Calculated properties

At the r²SCAN+rVV10, calibrated level, BaIn₂Sb₄ [Pnma] (element: Sb) shows an antimony-121 chemical isomer shift of -0.81 mm/s.